Calculated properties

Zr2Pt3Si4 [P21/c] / DFT-PBEsol / density of states within about 0.4 eV of the Fermi energy 0.355 states/eV per atom
CuAl2-type Ta2Ni, point defect Bi_Ta, on 1 of 16 sublattice sites / DFT-PBEsol / substitutional energy 1.4 eV
MgTa2Pd9 [P4/mmm, tetragonal], point defect Ta_Pd^{×} (site 3 of 4), 24-site supercell, all Δμ = 0 relative to the elemental phases / r2SCAN+D3(BJ) / defect formation enthalpy ΔH_f 1.2 eV
TlCdBr3 [Pnma, orthorhombic], (001) surface, film thickness 7.6 Å / HISS / EA 2.7 eV
Pd8Au3, (100) film, about 8 Å thick ({510} on the underlying cubic axes), with Ni for the outermost Pd / DFT-r2SCAN / WF 4.9 eV
Zr2HfTaC2N2 [C2/m] / DFT-PBEsol / density of states within about 0.4 eV of the Fermi energy 0.288 states/eV per atom
Cs3F2Cl [P-3m1, trigonal] / DFT-PBEsol / mean atomic volume 30 Å^3/atom
La4Ag3Zn [P4/mmm, tetragonal], point defect Au_Zn, on 1 of 4 sublattice sites / mBEEF (remark: doubtful: it includes the strain energy of another functional's geometry) / substitutional energy -1.2 eV
SrTa4O11 [P6_322, hexagonal], point defect S_O (site 2 of 3), on 1 of 22 sublattice sites / SevenNet-l3i5 (machine-learned potential) / substitutional energy 4.4 eV
HfV2P [Cmcm], neutral P vacancy, 24-atom cell, from the pure elements / DFT-PBEsol / defect formation enthalpy ΔH_f 5.6 eV
SrPd2Ga [Pmmn, orthorhombic] / DFT-r2SCAN / mean atomic volume 22 Å^3/atom
HfNbV2O8 [Cm], Sc substituting for V (6-fold site), 1 in 6 / DFT-r2SCAN / unit cell dimension a 12.63 Å / b lattice parameter 3.871 Å / unit cell dimension c 6.681 Å / average of the 6 shortest interatomic distances from the doping site 2.104 Å / ΔV/V (per-atom volumes) 1.273 %
VAlO3 [P2_1/m, monoclinic], (100) surface, film thickness 14.7 Å / PBEsol+U (remark: not the ground state) / total magnetic moment per atom 0.4 μB/atom
MgMn2Cl6 [C2/m], neutral Cl vacancy (next to 3 Mn), 36-atom cell / rVV10 (remark: not the ground state) / net spin magnetic moment per cell 39 Bohr magnetons / largest local magnetic moment (spin contribution) 4.425 Bohr magnetons
Ca3N [P6_3/mcm, hexagonal] / DFT-r2SCAN / unit cell dimension a 6.582 Å / unit cell dimension c 6.275 Å
InGa2Al5P8 [Pm], neutral P vacancy (site 6 of 8), 32-atom cell / DFT-r2SCAN (remark: doubtful) / net spin magnetic moment per cell 1 Bohr magnetons
ZrTaV2Ge2 [P4mm, tetragonal], point defect Ti_Zr, on 1 of 4 sublattice sites / DFT-PBEsol / density of states within about 0.4 eV of the Fermi energy 0.508 states/eV per atom
Co7Cu [Fm-3m], neutral Cu vacancy, 32-atom cell, Cu-rich / r2SCAN+rVV10 / defect formation enthalpy ΔH_f 1.3 eV
Ba2PbCaSe3S [P1] / DFT-r2SCAN / mean atomic volume 31 Å^3/atom
Ga2Al4P3As3 [P3m1] / DFT-r2SCAN / calculated largest gap near E_F 1.543 eV / calculated energy gap between occupied and unoccupied states 1.543 eV
SrCuIn3 [I4mm], (100) surface, 4.5 Å film / r2SCAN+SOC (remark: doubtful: it includes the strain energy of another functional's geometry) / γ_surf 0.8 J/m2
Ta4C2N [R-3m, rhombohedral], (11-20) surface, film thickness 6.2 Å / DFT-PBEsol / density of states within about 0.2 eV of the Fermi energy 0.683 states/eV per atom
MgPb3S4 [R-3m, rhombohedral], point defect v_S^{×} (next to 6 Pb), 32-atom host supercell / r2SCAN0 / calculated largest gap near E_F 1.446 eV / calculated energy gap between occupied and unoccupied states 1.446 eV
Tl4PbTe3 [I4/mcm, tetragonal], point defect Br_Te (8-fold site), on 1 of 12 sublattice sites / r2SCAN+rVV10 (remark: doubtful: it includes the strain energy of another functional's geometry) / substitutional energy -0.6 eV